Simulation summary

Calculations on an ordered monolayer of the thiol C11H24OS (R-SH → RS* + ½ H2, R = 11-hydroxyundecyl) on clean cobalt (0001) surface (packing density 3.81 molecules/nm², 1 per supercell) with BEEF-vdW on rev-vdW-DF2 geometries (remark: not checked against measurements; uncertain by about 0.2 μB) yield a change in the ferromagnetic slab's spin magnetic moment on monolayer formation of -0.5 μB per molecule.